First-principles data

Within HSE06-D3(BJ)//r2SCAN+rVV10, the etch step (*Ge)3Ge(CH3) + HF(g) → (*Ge)2GeF(CH3) + *GeH (HF breaking the Ge-Ge back bond) on Ge(111) terminated with one H per outermost Ge atom (1.25 nm² cell) (remark: r2SCAN+rVV10 missed its lab check on barriers) is found to have an activation barrier (from the adsorbed state) of 2.25 eV, a transition-state energy (relative to the separated reactants) of 2.09 eV and a reverse barrier of 1.34 eV.
Within r2SCAN+rVV10, the reaction O-VCl3* + H2O → O-VCl2(OH)* + HCl (co-reactant's ligand exchange; following O-H* + VCl4 → O-VCl3* + HCl; the grafted V is bonded to one O and one OH of the surface) on SiO2(101) surface (α-cristobalite) bearing 4.9 OH/nm² as single silanols (1.63 nm² cell) (remark: this method missed its lab check on barriers) is found to have an activation barrier (from the adsorbed state) of 0.78 eV, a transition-state energy (relative to the separated reactants) of -0.29 eV, a reverse barrier (from the adsorbed products) of 0.08 eV and an overall barrier (largest rise from any state to a later one, desorption included) of 1.18 eV.